Li4PbCoO6 in C2, #5 was studied in r2SCAN+U, where its formation energy relative to the convex hull equals 30 meV atom⁻¹, its density equals 5.65 g/cm^3 and its formation energy with SOC equals -1.620 eV/atom.